Simulation summary

Ca3Si2O7 [Ima2]; DD-r²SCANH; calculated bandgap 8.44 eV
Zr2CuSi2(311) [#12]; r2SCAN meta-GGA; surface formation energy 1.97 J/m2
Tl2MnCl4 [#139]; HSE06 hybrid DFT; calculated direct band gap 4.47 eV
NdRh3B2 [#191]; r2SCAN meta-GGA; G 97 GPa; modulus of elasticity 254 GPa
Ba5Ta2O10 [#36]; r²SCANh; calculated bandgap 4.24 eV
Zn2SiTe4 [#82]; r2SCAN meta-GGA; density ρ 5.34 g/cm³; decomposition energy ΔE_d (compound minus competing phases) 23 meV atom⁻¹; atomization energy per atom 2.73 eV atom⁻¹
YCoGa3Ge [#107]; r2SCAN meta-GGA; cell volume per atom 17.2 Å³ per atom
InSnTe [R-3m]; HSE06 hybrid DFT; calculated bandgap 0.33 eV